DFT results

rhombohedral GeSbTe2I(0001) surface [R-3m] by r2SCAN => specific surface energy 0.03 J m-2
rhombohedral ZrScC2(10-14) surface [R-3m] by r2SCAN => specific surface energy 1.59 J m-2
cubic NbSrO3(221) surface by r2SCAN => specific surface energy 1.42 J m-2
tetragonal AlRe2(107) surface [I4/mmm] by r2SCAN => specific surface energy 3.12 J m-2
double perovskite NbScBa2O6(110) surface by r2SCAN => specific surface energy 1.33 J m-2
tetragonal Pd4Na(121) surface [I4/m] by r2SCAN => specific surface energy 1.05 J m-2
orthorhombic MnNb2Zr3Ge3(001) surface [Immm] by r2SCAN => specific surface energy 1.66 J m-2
rhombohedral Mg26AgSe26At(10-14) surface [R3m] by r2SCAN => specific surface energy 0.51 J m-2
β-MoB(150) surface by r2SCAN => specific surface energy 3.03 J m-2
tetragonal Lu2P3N7(101) surface [P-421m] by r2SCAN => specific surface energy 1.92 J m-2
tetragonal HgPdMn(001) surface [I4mm] by r2SCAN => specific surface energy 1.10 J m-2
AgAuSe [C2/m], (100) surface by r2SCAN => specific surface energy 0.33 J m-2
orthorhombic Ga2Pd2Ca(111) surface [Fddd] by r2SCAN => specific surface energy 0.87 J m-2
monoclinic In17Li3N18(010) surface [Pm] by r2SCAN => specific surface energy 1.40 J m-2
Lu3Bi13O24 [R3], (01-12) surface by r2SCAN => specific surface energy 0.55 J m-2
cubic AlFeIr2(211) surface [Fm-3m] by r2SCAN => specific surface energy 2.53 J m-2
monoclinic BaVO6P(10-2) surface [P21/c] by r2SCAN => specific surface energy 0.48 J m-2
tetragonal Cu2Ca2Si(110) surface [I4/mmm] by r2SCAN (remark: perhaps lowered by a distortion) => specific surface energy 0.51 J m-2
hexagonal OsRe3HfY(10-13) surface [P63mc] by r2SCAN => specific surface energy 2.67 J m-2
orthorhombic Zn11Li13N12(021) surface [Pmm2] by r2SCAN => specific surface energy 1.06 J m-2
La5BiTi6Sb6O36 [C2], (211) surface by r2SCAN => specific surface energy 1.17 J m-2
orthorhombic BeTa(041) surface [Cmcm] by r2SCAN => specific surface energy 3.17 J m-2
tetragonal Pd5YLaSi2(112) surface [P4/mmm] by r2SCAN => specific surface energy 1.39 J m-2
tetragonal SnCdCa2Te4(100) surface [P4/mmm] by r2SCAN+rVV10 => specific surface energy 0.41 J m-2